{"formula": "CCHCHCHC* → CCHCHCC* + H* on Al-precovered Al/Ir-terminated IrAl(110) (15.6 Al/nm²)", "case": "A = 1.02 nm²", "xc": "harmonic transition-state theory on rev-vdW-DF2", "remark": "this method missed its lab check on clean surfaces' barriers; the surface itself rearranges", "log10(k1/s⁻¹), forward step, T = 200 °C": -6.0, "log10(k1/s⁻¹), forward step, T = 300 °C": -2.7, "log10(k1/s⁻¹), forward step, T = 400 °C": -0.3, "log₁₀(k_−1/s⁻¹), reverse step, per site with θ = 1 for each reacting adsorbate, T = 300 °C": 2.8}
{"formula": "reaction Ir(MeCp)(cod)* → Ir(MeCp)* + cod* on Ir(211) precovered with 1.1 (MeCp) per nm²", "case": "1.82 nm² cell, cod: 1,5-cyclooctadiene", "xc": "harmonic transition-state theory on optB88-vdW//rev-vdW-DF2", "remark": "the same calculation in rev-vdW-DF2 missed its lab check on clean surfaces' barriers; an adsorbate's ring lies on the surface, and has nearly left its metal; DFT didn't follow the whole path; may be too fast, as any rise to the separated fragments isn't counted", "log10(k1/s⁻¹), forward step, T = 200 °C": 3.7, "log10(k1/s⁻¹), forward step, T = 300 °C": 5.3, "log10(k1/s⁻¹), forward step, T = 400 °C": 6.5}